Calculated properties

| formula | case | theory | remark | band position with Morse anharmonic correction [cm^-1] |
|---|---|---|---|---|
| OH-covered monoclinic HfO₂(1̄11) (2.3 terminal OH nm⁻², 2.3 bridging OH nm⁻²) | band of the O-H stretch of hydrogen-bonded OH bonded to two Hf (the 3rd highest in wavenumber of 3 such; one mode per cell) at the reacting site after the step O-H* + TaCl5 → O-TaCl4* + HCl, cell covering 1.3 square nanometres | r2SCAN+rVV10 | such values missed their lab check in r2SCAN+rVV10; the product may have lower forms; rough for a hydrogen-bonded group | 2751 |
| amorphous InGaZnO₄ surface with 6.9 OH groups per nm² | band of the O-H stretch of weakly hydrogen-bonded OH bonded to In and Zn (one mode per cell) at the reacting site after the step O-H* + O-SiH2(NHtBu)* → (O)2SiH2* + tBuNH2 (earlier: SiH2(NHtBu)2 binds at O-H and loses NHtBu as tBuNH2), cell covering 1.2 square nanometres | r2SCAN+rVV10 | such values missed their lab check in r2SCAN+rVV10; one small patch, and a learned potential made the glass; the product may have lower forms; rough for a hydrogen-bonded group | 3525 |
| amorphous Al₂O₃ surface with 7.2 OH groups per nm² | band of the O-H stretch of hydrogen-bonded OH bonded to two Al (the higher in wavenumber of 2 such; one mode per cell) at the reacting site before the step O-H* + HfCl4 → O-HfCl3* + HCl, cell covering 1.1 square nanometres | r2SCAN+rVV10 | such values missed their lab check in r2SCAN+rVV10; one small patch, and a learned potential made the glass; other bonds also changed, which the equation doesn't show; rough for a hydrogen-bonded group | 3361 |
| hydroxylated α-cristobalite SiO₂(101) (single silanols, 4.9 OH/nm²) | band of the O-H stretch of weakly hydrogen-bonded OH bonded to Si (one mode per cell) at the reacting site before the step O-HfBr3* + H2S → O-HfBr2(SH)* + HBr (earlier: HfBr4 binds at O-H and loses Br as HBr), cell covering 1.6 square nanometres | r2SCAN+rVV10 | such values missed their lab check in r2SCAN+rVV10; rough for a hydrogen-bonded group | 3408 |